First-principles data

1. Ge$_2$IrTe$_2$Se$_2$ (space group C2/m): r2SCAN+rVV10 main component V$_{zz}$ of the EFG tensor at Se -21.3 ×10²¹ V/m², asymmetry parameter of the electric field gradient at Se 0.52
2. neodymium cuprate (space group Cmce): r2SCAN elastic modulus c$_{11}$ 248 GPa, elastic modulus c$_{12}$ 102 GPa, elastic modulus c$_{13}$ 104 GPa, elastic modulus c$_{22}$ 277 GPa, elastic modulus c$_{23}$ 110 GPa, elastic modulus c$_{33}$ 177 GPa
3. CrMnAs$_2$ (space group Pmma): r2SCAN As 4p orbital occupancy per atom 3.9, occupied As 4p band centre relative to E$_F$ -3.48 eV
4. CaLaInAl (space group F-43m): r2SCAN mean atoms-in-molecules (AIM) basin volume for Ca 15.3 Å^3, mean atoms-in-molecules (AIM) basin volume for La 26.3 Å^3, mean atoms-in-molecules (AIM) basin volume for In 37.0 Å^3, mean atoms-in-molecules (AIM) basin volume for Al 34.7 Å^3
5. Mg3Au4Al (space group P4/mmm): r2SCAN DOS at the Fermi level (SOC included) 0.26 per eV per atom
6. LiTlPaCl6 (space group P-31c): r2SCAN+rVV10 Pa magnetic moment 0.93 μB
7. ScPdPt2 (space group P4/mmm): r2SCAN atomic volume 15.7 A^3/atom
8. Sr$_2$ZnS$_3$ (space group Pnma): r2SCAN effective mass of electrons 0.48 m₀
9. NaY$_2$IrO$_6$ (space group P2$_1$/c): r2SCAN cohesive energy including spin-orbit coupling 5.80 eV/atom
10. Y5Pd4Al (space group P4/mmm): r2SCAN formation energy from the elements -0.80 eV/atom
11. La5Ir2Sb (space group I4/mcm): r2SCAN magnetic moment 0.05 μ_B/atom
12. Cu$_2$AsTe$_4$ (space group P-42m): r2SCAN+rVV10 ⟨ε$_2$^inter⟩ (800–2500 nm) 21
13. K2SrSnTe4 (space group I-42m): r2SCAN+rVV10 electron DOS effective mass 0.39 m₀, CB effective density of states at 300 K 6.2e+18 per cm³, energy separation to the next conduction band 1.61 eV, valence-band hole effective mass 0.96 m₀, m$_h$* (DOS) 1.3 m₀, N$_v$ at 300 K 3.9e+19 per cm³
14. Nb$_{10}$C$_7$ (space group C2/m): r2SCAN imaginary part of the interband dielectric function at 3 eV 17, imaginary part of the interband dielectric function at 5 eV 11
15. Y8NiAg2 (space group C2/m): r2SCAN modulus of rigidity 22.5 GPa, elastic modulus 59.1 GPa, Poisson ratio 0.31, crystallographic density D$_x$ 5.49 g cm⁻³, inverse volume compressibility 52.7 GPa, elastic anisotropy index Aᵁ 0.73
16. Y6GaP2S3 (space group C2/m): r2SCAN atomic volume 22.6 A^3/atom